Simulation summary

formula & system & functional & remark & result \\
\hline
bilayer 3R-MoS2 with stacking sequence AbA-BcB from bottom to top & 0.5 GPa out-of-plane compression, bottom-to-top site notation, anions capitalized & rev-vdW-DF2 & not checked against measurements & change in electrostatic potential from the bottom vacuum to the top vacuum -70.8 mV; wavenumber of the rigid-layer shear mode 24.7 cm-1; rigid-layer breathing mode frequency 40.8 cm-1; energy separation of the two uppermost valence bands at the K point 77 meV; interlayer electrostatic potential difference (top minus bottom, averaged over each layer's atoms) -68.8 mV \\
gas-phase ion-pair formation e⁻ + SiMe2(NEtMe) → SiMe2⁻ + NEtMe⁺ (rearranged) + e⁻ & - & r2SCAN-D4//ωB97X-D3(BJ) & not checked against measurements & 0 K thermochemical threshold energy 7.65 eV \\
W segregated to the coincidence interface between Mo(110) and Si-terminated 3C-SiC(111) & substitutional at the Mo site under greatest compression, 0.84 nm² per solute, 6:5 supercell matching, rotation 19.5°, in-plane strain in SiC of 2.3% and 0.2% & DFT (r2SCAN) & not checked against measurements; an idealized interface, with no sites tried inside the SiC & energy change on moving the solute from a substitutional site in bulk Mo to the segregation site 0.04 eV \\
adsorbed CCN on Si-terminated tetragonal WSi2(112) & - & rev-vdW-DF2 & this method missed its lab check & formation energy E_f with respect to gaseous CH4, NH3 and H2 3.53 eV \\
isolated Si⁰–Ca⁰ atom pair & Φ = V/V_C, with V_C the bare-nucleus Coulomb repulsion, lowest electronic state found & scalar-relativistic r2SCAN & not checked against measurements & φ(r = 1 Å) 0.0199; φ(r = 1.1 Å) 0.0140; φ(r = 1.2 Å) 0.00988; φ(r = 1.3 Å) 0.00696; φ(r = 1.4 Å) 0.00494; φ(r = 1.5 Å) 0.00352 \\
uncoated Cu2O(111) substrate & ordered monolayer of the alcohol C12H26O (R-OH → RO* + H*, R = dodecyl, H* on a surface anion) & rev-vdW-DF2 & this kind of calculation missed its lab check; a non-stoichiometric surface may be more stable; at one density or more, not every molecule is bonded to the surface; at one density or more, protons moved, so the layer isn't quite the equation's product; at one density or more, includes a rearrangement of the surface & energetically most favourable coverage on a per-molecule basis, of 3.23 and 4.84 3.23 molecules/nm² \\
L12 Pt3In & r2SCAN-relaxed structure & DFT (PBEsol) & - & resistivity–mean free path product, constant-λ approximation 9.66 ×10⁻¹⁶ Ω m² \\
[Fe(NH2OH)3(H2O)3]³⁺ complex in water & octahedral, sextet, ligand bound by 3 O on N, protonated at amine N ×3; ligand, in any protonation state: hydroxylamine & B3LYP-D4/C-PCM with no outer waters & - & r(O–H) for the most positive H 0.973 angstrom; zero point energy E_ZP 542.8 kJ/mol; CN_Fe 6 \\
gas-phase fragmentation [SeCl(NH2)]⁺ → [SeCl]⁺ + NH2 & - & ωB97M-V//ωB97X-D3(BJ) & not checked against measurements & dissociation energy at 0 K 3.21 eV \\
initially bare monoclinic HfO2 (-111) surface at a HCl coverage of 3.1 nm⁻² & 1.31 nm² supercell & RPBE//r2SCAN+rVV10 & a rebuilt layer, which a real surface needn't reach & vacuum-level shift ΔE_vac from the unmodified surface, with the slab-interior potential as reference 0.78 eV \\
amorphous Al2O3 with 7.2×10¹⁴ OH/cm² & MoO2Cl2 adsorbed on a full inhibitor layer of HCOOH (bound by HCOOH + OH* → CHO2* + H2O; 4.5 per nm²), less one molecule per cell,, surface cell area 1.11 nm² & transition-state theory on rev-vdW-DF2//r2SCAN+rVV10 & not checked against measurements; one patch of a glass that a learned potential made; the slab has a lower form; with estimated vibrations & Arrhenius E_a for molecular desorption at 400 °C 0.59 eV; log10(k_des/s⁻¹) for molecular desorption at 250 °C 11.6; log10(k_des/s⁻¹) for molecular desorption at 400 °C 12.9 \\
Ru(PF3)4 on O/Ru(0001) at an O precoverage of 7.5 atoms/nm² & supercell area of 1.59 nm² & optB88-vdW//rev-vdW-DF2 & the same calculation in rev-vdW-DF2 missed its lab check on clean surfaces; an adsorbed state may be short-lived & formation energy referenced to solid Ru and gas-phase HF, PH3 and H2 -8.92 eV; shift in adsorption energy vs. the clean surface (positive if weaker) 1.16 eV \\